Computed values

compound; space group; theory; bulk modulus [GPa]
Tl2Hf3C2; No. 164; DFT (r2SCAN); 127